Computed values

Ru(0001)-(1×1)-H with H in fcc sites, reaction H2 → H* + H*, 1.01 nm² supercell by RPBE//r²SCAN+rVV10 (remark: r2SCAN+rVV10 missed its lab check on barriers) -> activation energy from the adsorbed state 1.05 eV, transition-state energy relative to the separated reactants 1.07 eV
wurtzite-type GaN with yttrium substituted on 16.7% of the cation sites, (0001)-oriented film at -2% biaxial strain, single Ga40Y8N48 special quasirandom structure, monodomain by r²SCAN+rVV10 (remark: this method missed its lab check) -> effective piezoelectric coefficient d33,f of a clamped film along the film normal 2.81 pm/V
gaseous PbMe⁻, triplet, anion of: methyllead by r²SCAN-D4//ωB97X-D3(BJ) (remark: the singlet is spin-contaminated, so the true gap is probably about twice this) -> electronic energy of the singlet state with respect to the triplet state 0.21 eV
monoclinic (P21/c) HfO2 with Ca on 3.12% of the cation sites and compensating vacancies on 1.56% of the O sites, stress-free, one quasi-random Hf31CaO63 cell by r²SCAN+rVV10 (remark: not checked against measurements) -> energy difference from the polar Pca2_1 phase, E − E(Pca2_1) -38.4 meV per formula unit
amorphous In-Ga-Zn-O (In:Ga:Zn = 2:1:1), O atom (bonded to 2 In, 1 Ga and 1 Zn at 1.90 to 2.41 Å), sample 2, generated by quenching, no defect introduced by HSE06 on r²SCAN geometries (remark: such values missed their lab check; a learned potential made the glass) -> oxygen-17 quadrupolar coupling C_Q 3.14 MHz
anatase TiO2 (space group I4_1/amd), Mg on the Ti site (MgTi), charge state -1, total spin 1/2, approximate point group C2v by PBEsol on HSE06 geometries (remark: this charge is never the stable one) -> total spin-up minus spin-down population of the Mg atoms 0.00 electrons, total spin-up minus spin-down population of the O atoms 1.06 electrons, total spin-up minus spin-down population of the Ti atoms -0.06 electrons
low-density a-InGaZnO4 model with ρ = 5.24 g·cm⁻³, O atom (bonded to 1 In and 2 Ga; 2.72 Å from the defect) at an O vacancy holding one H (charge +1; as H on metal; the missing O was bonded to 2 Ga and 1 Zn; nearest metals Ga at 1.7 Å, Zn at 1.8 Å, Ga at 2.8 Å, Zn at 3.4 Å and Ga at 3.7 Å) by LAK on r²SCAN geometries (remark: such values missed their lab check; a learned potential made the glass; the structure isn't a minimum in HSE06; includes a lasting rearrangement of the glass) -> oxygen-17 quadrupolar coupling C_Q 5.74 MHz
the reaction AlCpCl2* → AlCl2* + (Cp)* on Al/Rh-terminated RhAl(110) by rev-vdW-DF2 (remark: this method puts whole depositions too far uphill) -> reaction energy relative to isolated adsorbed species, without coadsorbate interactions 0.09 eV
KTaO3 (perovskite), film orientation: (001), biaxial strain: -3%, SG: I4cm, axes: pseudocubic, a ≤ b by DFT (LDA) (remark: the same calculation in r2SCAN+rVV10 missed its lab check; functionals give different space groups; the cell is polar, so this may be a frozen ferroelectric's response; r2SCAN+rVV10 missed a lab check of how strain shifts anatase's soft mode; the soft mode is very sensitive to the pseudopotentials) -> frequency of the soft mode polarized along a 170 cm⁻¹, frequency of the b-polarised soft phonon 170 cm⁻¹, ω_soft (E ∥ c) 82 cm⁻¹, a-axis soft-mode contribution normalized to the a-axis ionic dielectric constant 0.52, relative contribution of the soft mode to the lattice dielectric constant along b 0.52, soft-mode fraction of the ionic dielectric constant along c 0.25
solution-phase oxidation by HO2⁻ of the Si–Si linkage in Si(SiH3)2(OH)–SiH3 (a cluster mimicking silicon, with water as solvent), 1 further explicit water, etchant at 1 mol/L, multistep oxidation by LC-ωPBE-D3(BJ)/SMD//B3LYP-D4 (remark: this method missed its lab check; the change with temperature is unreliable; with so few waters the separated reactants lie too high, so the etchant seems too reactive) -> log10(k_Eyring/s⁻¹) per bond at 80 °C with 1 mol/L etchant 8.2
amorphous In-Ga-Zn-O (In:Ga:Zn = 4:1:1), O atom (bonded to 2 In and 2 Zn; 3.64 Å from the defect) at an O vacancy holding two H (charge +2; as one H on metal and a hydroxyl; the missing O was bonded to 3 In and 1 Zn; nearest metals Zn at 1.9 Å, In at 2.1 Å, In at 2.2 Å, In at 2.4 Å and In at 3.6 Å) by LAK on r²SCAN geometries (remark: such values missed their lab check; a learned potential made the glass) -> oxygen-17 quadrupolar coupling C_Q 2.02 MHz
TiF4/a-Al2O3 with 7.2 surface OH groups per nm², molecularly adsorbed at 0.90 per nm² by RPBE-D3//r²SCAN+rVV10 (remark: not checked against measurements; partly dissociated, with a bond stretched by over 18%; one small patch, and a learned potential made the glass; the surface is metastable, as it has a lower form; a bond of the surface opens) -> adsorption energy (negative if bound) -1.13 eV
surface reaction IrF6* + B* ⟶ IrF5* + BF* on the Ir(111) slab by rev-vdW-DF2 (remark: the saddle is only one stage's, and another may be higher; DFT didn't follow the whole path) -> transition-state Ir–F bond length for the bond being broken 1.92 Å, F···B distance in the TS geometry (bond making) 2.47 Å, abs(ν_imag) at the TS, rigid slab 24 cm⁻¹, q_ads(TS), net Bader charge -0.48 e, E_ZPE(TS) − E_ZPE(IS) 0.00 eV
transition state of the gas-phase reaction Mo(MeCp)(CO)(NO) + B(OH)(OSiH3)2 → MoH(OB(OSiH3)2)(MeCp)(CO)(NO), singlet path; second reactant: a molecular model of boron's hydroxyl; surface modeled: silica by ωB97X-D3(BJ) -> absolute frequency of the imaginary mode 1305 cm⁻¹, additional inter-reactant C–H bond distance 1.76 Å, Mayer bond order (MBO) of the additional C–H bond linking the reactants 0.21, sum of Hirshfeld charges on the atoms of the first reactant 0.19 e
bare Cu(111), reaction Ru(EtCp)2 → C14H17Ru* + H* (by C-H scission; Ru(EtCp)2 = bis(ethylcyclopentadienyl)ruthenium) at a full inhibitor layer of 3-hexyne (bound by hexyne → C6H9* + ½ H2; 2.7 per nm²), 1.48 nm² cell by rev-vdW-DF2//r²SCAN+rVV10 (remark: not checked against measurements; the inhibitors move aside, over an unknown barrier) -> reaction energy before product desorption, relative to the separated reactants 0.64 eV
4H-SiC (space group P6_3mc), C-C pair (C(Si)–C(i)), 4H polytype, charge -1, Cs symmetry, atom: one of the defect's two C, with 3 C as neighbours by DFT-r2SCAN -> Einstein frequency along the stiffest axis (all other atoms fixed) 1046 cm⁻¹, Einstein wavenumber along the intermediate principal axis (all other atoms fixed) 713 cm⁻¹, Einstein-oscillator wavenumber ν̃_E for one atom vibrating along its axis of smallest force constant in an otherwise rigid lattice 567 cm⁻¹
gas-phase dissociative ionization e⁻ + WO2Me → WO2 + CH3⁺ + 2 e⁻ by r²SCAN-D4//ωB97X-D3(BJ) (remark: not checked against measurements) -> 0 K thermochemical threshold energy 13.49 eV
gas-phase dissociative ionization e⁻ + BCl3(thf) → BCl3 + THF⁺ + 2 e⁻, thf: tetrahydrofuran by B2GP-PLYP-D3(BJ)//ωB97X-D3(BJ) (remark: not checked against measurements) -> 0 K thermochemical threshold energy 10.09 eV
Al,Sc-codoped polar orthorhombic (Pca2_1) ZrO2 with Al on 3.12% and Sc on 3.12% of the cation sites and compensating vacancies on 1.56% of the O sites, all stresses relaxed to zero, one SQS model Zr30AlScO63, homogeneous (not domain-wall) switching with polar and spacer layers swapped by r²SCAN+rVV10 (remark: not checked against measurements) -> barrier height for polarization switching 37.0 meV per formula unit, energy difference between the reversed and initial states at fixed dopant positions 22.2 meV per formula unit, ½ΔP on switching, c-axis component 47.3 μC/cm²
TiC (space group Fm-3m), dissolved Si, chemical-potential range limited by precipitation of the pure elements or by vacancies forming spontaneously, without other compounds as competing phases by DFT-r2SCAN (remark: not checked against measurements) -> Q_int (equilibrium, Ti-rich, from the most stable site) 5.20 eV, Q_int (equilibrium, C-rich, from the most stable site) 5.60 eV
Hf(OtBu)4 adsorbed on hydroxylated monoclinic HfO2(-111), with 2.3 terminal OH and 2.3 bridging OH per nm², molecularly adsorbed at 0.57 per nm² by HSE06-D3//r²SCAN+rVV10 (remark: not checked against measurements) -> adsorption energy (negative if bound) -3.15 eV
As dangling bond (backed by one Al, one Ga and one In) with added F near the interface of Al2O3 on As-terminated In0.5Ga0.5As(001), depth 0.8 Å in In0.5Ga0.5As from interface 2, between its lower As-terminated (001) face and Al2O3 by TASK (remark: one site in one model; one charge is only metastable; a lower structure may be missing; the passivant doesn't stay bonded at the defect; the defect moves or rebonds away from this site; a nearby site is lower; a lower state of another sort isn't counted; the same calculation in HSE06 missed its lab check) -> 0/-1 CTL relative to the In0.5Ga0.5As VBM -1.42 eV
bare Rh(111), B atom (bonded to 3 H, and to 3 Rh of the surface) of intact adsorbed BH3, coverage 1.01 per nm² by r²SCAN ΔSCF on r²SCAN+rVV10 geometries (remark: not checked against measurements) -> B 1s BE shift from B with 3 bonded H neighbors in BH3 vapor (WF of the adsorbate-free surface added) -3.87 eV, initial-state B 1s CLS vs B bonded to 3 H in BH3(g), after adding Φ of the adsorbate-free surface 1.38 eV, B 1s binding-energy shift due to final-state effects, relative to boron bonded to 3 hydrogen atoms in gaseous BH3, after adding the work function of the surface without adsorbates -5.25 eV
2H-MoS2 (space group P63/mmc), Ge on S's site, in the growth that favours it most, with chemical potentials relative to the elements of -0.18 eV for Ge and -1.4 eV for S by r²SCAN+rVV10 with HSE06 band edges (remark: not checked against measurements) -> formation energy at the VBM for charge state 0 2.52 eV, formation energy at the VBM for charge state -1 2.55 eV, formation energy at the VBM for charge state -2 3.55 eV, formation energy with the Fermi level at midgap 1.81 eV